DFT results

With DFT (r2SCAN), we obtain for VMnCo4Ga2 (R-3m, #166) (+1.5% (0001) biaxial strain) an a of 4.097 Å, a c-axis length of 39.55 Å, a D_calc of 8.335 g/cc, a ⟨d_NN⟩ of 2.429 Å, a shortest V–X distance (X in the first shell) of 2.379 Å and a maximum first-shell bond length around vanadium of 2.520 Å.